Simulation summary

HSE06 hybrid DFT run on Ba5SeTe4 (Immm) finished: calculated minimum direct energy gap = 2.44 eV, calculated SOC-corrected band gap = 2.06 eV, calculated lowest direct energy gap with spin–orbit effects = 2.25 eV
r2SCAN+rVV10 run on C10H6Cu2N4 (C2/c) finished: pressure derivative of the band gap = -42.8 meV/GPa, calculated derivative of the band gap with respect to ln V = 0.56 eV, calculated derivative of the smallest direct gap with respect to ln V = -0.12 eV, bulk modulus under hydrostatic loading = 13.1 GPa
r2SCAN meta-GGA run on B2O4Ra (Pbcn) finished: B 2p orbital occupancy per atom = 1.1, VBM-referenced center of mass of the occupied B 2p partial DOS = -4.69 eV, O 2p orbital occupancy per atom = 5.0, VBM-referenced center of mass of the occupied O 2p partial DOS = -2.65 eV
r2SCAN with spin–orbit coupling run on C12H14O7 (P2_1) finished: spin splitting ΔE_VB = 0.00 meV, spin-splitting energy ΔE (CB) = 0.00 meV
r2SCAN meta-GGA run on CuSbY2 (Amm2) finished: largest local spin moment inside an integration sphere = 0.17 Bohr magnetons
r2SCAN meta-GGA run on Ca2Pd3Si2 (C2/m) finished: Fermi-level DOS projected onto Ca 3d orbitals (per eV per Ca atom) = 0.17, Fermi-level DOS projected onto Pd 4d orbitals (per eV per Pd atom) = 0.16, Fermi-level DOS projected onto Si 3p orbitals (per eV per Si atom) = 0.37
r2SCAN+rVV10 shifted to the HSE06 gap run on Cd3Cl8Ga2 (C2/m) finished: direct absorption onset at α = 1 μm⁻¹ = 4.06 eV, calculated energy difference ΔE (absorption onset minus band gap) = 0.49 eV, direct absorption onset at α = 10 μm⁻¹ = 4.23 eV, coefficient of direct absorption for 589 nm light = 0.00 per μm, ideal solar cell efficiency for a 0.5 μm thick absorber with direct absorption only = 0.0 %
r2SCAN meta-GGA run on Ag4BaIn4 (P4_2/nmc) finished: spectral position of the reflectivity minimum = 500 nm, dip reflectance = 64 %
r2SCAN meta-GGA run on BaPtAl4 (Pmma) finished: N(E_F) with SOC = 0.22 per eV per atom
r2SCAN meta-GGA run on GaIn (Pmmm) finished: average volume per atom = 22.1 Å3/atom
r2SCAN meta-GGA run on AlLaMgPt (Cmc2_1) finished: absolute value of eQV_zz/h at the magnesium nucleus = 5.66 MHz, highest NQR transition frequency for Mg = 1.68 MHz, V_zz(Al) = 1.35 ×10²¹ V/m², η of the EFG at Al = 0.49, absolute value of eQV_zz/h at the aluminum nucleus = 4.78 MHz, highest NQR transition frequency for Al = 1.37 MHz
r2SCAN meta-GGA run on BiNaO12P4 (P2_1/c) finished: E(VB) − E(VB−1) = 0.00 eV
r2SCAN meta-GGA run on Cu2BS3 (Cmc21) finished: CIE L* = 41, CIELAB red-green coordinate a* = -7, CIE b* = -7, CIELAB chroma C* = 10
HSE06 hybrid DFT run on K2Cu(SeO4)2·6H2O (P2_1/c) finished: calculated minimum direct energy gap = 4.62 eV
r2SCAN meta-GGA run on ZrRhPtIn (F-43m) finished: In 5s orbital occupancy per atom = 1.1, In 5s-band center vs. E_F (occupied states) = -6.88 eV, In 5p orbital occupancy per atom = 2.3, In 5p-band center vs. E_F (occupied states) = -3.75 eV
r2SCAN meta-GGA run on LaP2Rh5Sn (P4/mmm) finished: imaginary part of the interband dielectric function at 3 eV = 12, imaginary part of the interband dielectric function at 5 eV = 7.2
r2SCAN meta-GGA run on Mg2Zn4Zr (Immm) finished: E_f = -0.20 eV/atom
r2SCAN meta-GGA run on Ac2MgO6Zr (P2_1/c) finished: mean Mg Bader volume = 4.6 Å3, mean Ac Bader volume = 20.8 Å3, mean Zr Bader volume = 9.7 Å3, mean O Bader volume = 13.8 Å3
r2SCAN meta-GGA run on H3O9P3Sc2 (P6_3/m) finished: mean Sc Bader volume = 8.5 Å3, mean H Bader volume = 11.5 Å3, mean P Bader volume = 3.7 Å3, mean O Bader volume = 17.4 Å3
r2SCAN meta-GGA run on Ba2Mg15Zn2 (R-3m) finished: imaginary part of the interband dielectric function at 3 eV = 5.9, imaginary part of the interband dielectric function at 5 eV = 1.2
HSE06 hybrid DFT run on IrNaO6Sm2 (P2_1/c) (remark: 4f levels left out) finished: calculated energy gap = 1.51 eV
r2SCAN meta-GGA run on AlCu5 (Cmmm) finished: average volume per atom = 11.9 Å3/atom
r2SCAN meta-GGA run on Al3GaY2 (Pmm2) finished: volume-normalized absorption cross section of a small nanosphere in water (400–700 nm) = 12 μm²/μm³, volume-normalized absorption cross section of a small nanosphere in water (700–1350 nm) = 5.3 μm²/μm³
r2SCAN+rVV10 run on VP5O15 (P21/m) finished: Pugh's ductility index (B/G) = 1.75, speed of sound (longitudinal) = 4.32 km/s, transverse speed of sound = 2.46 km/s, average elastic wave velocity v_m = 2.73 km/s, Debye temperature = 341 K, amorphous limit of the lattice thermal conductivity = 0.90 W/(m K)
r2SCAN meta-GGA run on In2Pd2Sn (Pmmn) finished: real permittivity ε′ at 633 nm = -9.8, imaginary part of the dielectric function at 633 nm = 20
r2SCAN+rVV10 run on C10H14N8NiO2 (C2/m) finished: distance between the nearest carbon and hydrogen atoms = 1.09 angstrom, distance between the nearest carbon and nitrogen atoms = 1.17 angstrom, distance between the nearest carbon and oxygen atoms = 1.25 angstrom, distance between the nearest nickel and nitrogen atoms = 2.04 angstrom
r2SCAN meta-GGA run on AuGa3Pd (Immm) finished: imaginary part of the interband dielectric function at 3 eV = 11, imaginary part of the interband dielectric function at 5 eV = 5.7
r2SCAN meta-GGA run on Ge2La3Pt (Pnma) finished: Fermi-level DOS projected onto La 5d orbitals (per eV per La atom) = 0.42, Fermi-level DOS projected onto La 4f orbitals (per eV per La atom) = 0.045, Fermi-level DOS projected onto Pt 5d orbitals (per eV per Pt atom) = 0.089, Fermi-level DOS projected onto Ge 4s orbitals (per eV per Ge atom) = 0.008, Fermi-level DOS projected onto Ge 4p orbitals (per eV per Ge atom) = 0.18
r2SCAN+rVV10 run on ScTe3 (P21/m) finished: E_f = -0.80 eV/atom
r2SCAN meta-GGA run on Na3Sc2PuS6 (C2/m) finished: mean Na Bader volume = 9.2 Å3, mean Sc Bader volume = 10.3 Å3, mean Pu Bader volume = 19.9 Å3, mean S Bader volume = 31.4 Å3
r2SCAN meta-GGA run on Rb2GdYO4 (P-3m1) finished: electron effective mass = 0.76 m0
r2SCAN meta-GGA run on Nb2RhPd (P4/mmm) finished: unscreened intraband plasma energy = 6.48 eV, minimum unscreened plasma energy over polarizations = 6.09 eV, lowest plasmon energy = 12.10 eV, −ε′/ε″ (633 nm) = 0.38, opaque-surface solar absorptance α_sol = 33 %, luminous transmittance T_lum for a 10 nm thin film = 16 %